We ran PBEsol on GdSnN in P4/nmm (at 1 GPa) and found that its density of states within about 0.2 eV of the Fermi energy is 0.479 states/eV per atom, its spin polarization around the Fermi energy is 18.32 % and its max. atomic spin moment ms is 6.747 Bohr magnetons.

We ran r2SCAN on MoN in #194 (-0.5% uniaxial strain along [0001]) and found that its density of states within about 0.2 eV of the Fermi energy is 0.358 states/eV per atom, its E(ε) − E(0) is 0.486 meV per atom and its stress along the uniaxial loading direction (positive for tension) is -3.182 GPa.

We ran r2SCAN on Mo2ZrN in #129 and found that its density of states within about 0.2 eV of the Fermi energy is 0.496 states/eV per atom.

We ran PBEsol+SOC on AuCo2Fe2Ti in #44 (+2% biaxial strain in the (001) plane) (remark: doubtful) and found that its density of states within about 0.2 eV of the Fermi energy is 0.807 states/eV per atom, its max. atomic spin moment ms is 2.367 Bohr magnetons and its largest magnitude of the atomic orbital moment μL is 0.054 Bohr magnetons.

When Al2Ga2N3As in P3m1 is calculated with PBEsol, the density of states within about 0.2 eV of the Fermi energy is 0.135 states/eV per atom.

When Cu4Au in #139 is calculated with r2SCAN, the density of states within about 0.2 eV of the Fermi energy is 0.296 states/eV per atom.

When Hf2Ta2CN3 in P3m1 is calculated with SG4, the density of states within about 0.2 eV of the Fermi energy is 0.362 states/eV per atom.

We ran HSE06 on ScCu4Al in F-43m and found that its density of states within about 0.2 eV of the Fermi energy is 0.093 states/eV per atom.

When Heusler MgInPd2 is calculated with SCAN, the density of states within about 0.2 eV of the Fermi energy is 0.360 states/eV per atom and the Fermi-surface average of vF is 9.990 10⁵ m/s.

When InZnTiZr in #99 is calculated with HISS, the density of states within about 0.2 eV of the Fermi energy is 0.747 states/eV per atom and the Fermi-surface average of vF is 3.335 10⁵ m/s.

We ran PBEsol on D022 Al3V in #139 (+1% biaxial strain in the (110) plane, other dimensions held) and found that its density of states within about 0.2 eV of the Fermi energy is 0.257 states/eV per atom, its Fermi-surface average of vF is 1.997 10⁵ m/s, its E(ε) − E(0) is 3.001 meV per atom and its mean in-plane normal stress in the tension-positive convention is 3.244 GPa.

When NiCu3 in #221 (on the lattice of Cu3Al) is calculated with r2SCAN, the density of states within about 0.2 eV of the Fermi energy is 0.559 states/eV per atom, the Fermi-surface average of vF is 4.152 10⁵ m/s and the max. atomic spin moment ms is 0.000 Bohr magnetons.

We ran r2SCAN on GaCu2Rh in #123 and found that its density of states within about 0.2 eV of the Fermi energy is 0.213 states/eV per atom, its Fermi-surface average of vF is 7.040 10⁵ m/s, its intraband plasma frequency ωp (isotropic average) is 5.004 eV, its ωp (basal plane) is 5.591 eV, its ħω_p,c is 3.550 eV and its direction-averaged ρλ is 15.51 10⁻¹⁶ Ω m².

When C15 Cr2Nb in #227 is calculated with HISS, the density of states within about 0.2 eV of the Fermi energy is 0.488 states/eV per atom.

We ran LDA on Ni2ZrP2 in #164 and found that its density of states within about 0.2 eV of the Fermi energy is 0.739 states/eV per atom.

When HgZr2Mg2 in #139 is calculated with OFR2, the density of states within about 0.2 eV of the Fermi energy is 0.895 states/eV per atom.

We ran r2SCAN on Ta2W3C5 in #187 (on the lattice of W3Mo2C5) and found that its density of states within about 0.2 eV of the Fermi energy is 0.386 states/eV per atom.

When TiHfSi in #129 is calculated with r2SCAN, the density of states within about 0.2 eV of the Fermi energy is 0.778 states/eV per atom, the intraband plasma frequency ωp (isotropic average) is 3.942 eV, the ωp (basal plane) is 4.339 eV, the ħω_p,c is 2.993 eV, the direction-averaged ρλ is 11.90 10⁻¹⁶ Ω m² and the (ρλ)_ab is 9.725 10⁻¹⁶ Ω m².

We ran PBEsol on CrPbF6 in #148 (on the lattice of CaCrF6) and found that its density of states within about 0.2 eV of the Fermi energy is 0.883 states/eV per atom, its spin polarization around the Fermi energy is 100 % and its max. atomic spin moment ms is 1.713 Bohr magnetons.

We ran PBEsol on CaCu2Sn2 in C2/m (-0.5% uniaxial strain along [001]) and found that its density of states within about 0.2 eV of the Fermi energy is 0.369 states/eV per atom, its E(ε) − E(0) is 0.205 meV per atom and its stress along the uniaxial loading direction (positive for tension) is -0.521 GPa.

We ran HSE06 on Mo3Ta5 in #65 and found that its density of states within about 0.2 eV of the Fermi energy is 0.693 states/eV per atom.

We ran PBEsol on V3NbPt4 in #139 and found that its density of states within about 0.2 eV of the Fermi energy is 0.661 states/eV per atom, its isotropic shear modulus μ (Hill approximation) is 151.5 GPa, its aggregate Young's modulus Y (VRH) is 381.8 GPa, its C11 is 551.5 GPa, its C12 is 79.40 GPa and its C13 is 168.1 GPa.

When AlY3 in #221 is calculated with HSE12s, the density of states within about 0.2 eV of the Fermi energy is 0.988 states/eV per atom and the Fermi-surface average of vF is 3.936 10⁵ m/s.

When GaRh2Zn in #225 is calculated with AM05, the density of states within about 0.2 eV of the Fermi energy is 0.276 states/eV per atom and the Fermi-surface average of vF is 7.668 10⁵ m/s.